First-principles data

the Mg5In6Al (001) surface [Immm] (t_film = 20.4 Å) was studied in r²SCAN+rVV10, where its work function Φ equals 3.99 eV.
The (11-20) surface of SrNiSi2 [R3m] (9.7 Å film) was studied in optB86b-vdW, where its work function Φ equals 3.46 eV.
Within DFT (r2SCAN), the AgCu (001) surface [Cmmm] (t_film = 6.9 Å) is found to have a work function Φ of 4.14 eV.
the MgZrRhIn (110) surface [F-43m] (t_film = 4.6 Å) was studied in LDA+SOC, where its work function Φ equals 3.99 eV.